Calculated properties

Formula	System	Functional	Remark	Result
adsorbed layer of Ni atoms on Al-terminated NiAl(100)	lateral cell area: 1.0 nm²	rev-vdW-DF2	not checked against measurements; lies above a mixture of thinner and denser layers in rev-vdW-DF2	mean formation energy per adsorbate at 14.1 per nm², against Ni(s) -0.17 eV; mean formation energy per adsorbate at 16.1 per nm², against Ni(s) -0.11 eV
an adlayer of Cp on Al/Cu-terminated θ-CuAl2(101)	1.41 nm² cell	rev-vdW-DF2	not checked against measurements	integral formation energy per adsorbate at 0.7 nm⁻², CH4(g)/H2(g) references 5.19 eV; integral formation energy per adsorbate at 1.4 nm⁻², CH4(g)/H2(g) references 5.22 eV; integral formation energy per adsorbate at 2.1 nm⁻², CH4(g)/H2(g) references 5.28 eV; integral formation energy per adsorbate at 2.8 nm⁻², CH4(g)/H2(g) references 5.31 eV; integral formation energy per adsorbate at 3.6 nm⁻², CH4(g)/H2(g) references 5.48 eV; integral formation energy per adsorbate at 4.3 nm⁻², CH4(g)/H2(g) references 5.59 eV
NH adlayer on the Al-terminated Ni2Al3(10-11) surface	lateral cell area: 1.21 nm²	RPBE//rev-vdW-DF2	not checked against measurements	integral formation energy per adsorbate at 0.8 nm⁻², NH3(g)/H2(g) references -0.84 eV; integral formation energy per adsorbate at 2.5 nm⁻², NH3(g)/H2(g) references -0.84 eV; integral formation energy per adsorbate at 4.1 nm⁻², NH3(g)/H2(g) references -0.80 eV
CH3C adsorbed on Ir(100)	lateral cell area: 1.19 nm²	RPBE//rev-vdW-DF2	-	integral formation energy per adsorbate at 10.1 nm⁻², CH4(g)/H2(g) references 2.20 eV
atomic-P-covered Al/Cu-terminated η2-CuAl(001) surface (axes b < c < a)	lateral cell area: 1.23 nm²	optB88-vdW//rev-vdW-DF2	not checked against measurements	integral formation energy per adsorbate at 0.8 nm⁻², PH3(g)/H2(g) references -1.37 eV; integral formation energy per adsorbate at 2.4 nm⁻², PH3(g)/H2(g) references -1.25 eV; integral formation energy per adsorbate at 4.1 nm⁻², PH3(g)/H2(g) references -1.15 eV; integral formation energy per adsorbate at 4.9 nm⁻², PH3(g)/H2(g) references -1.13 eV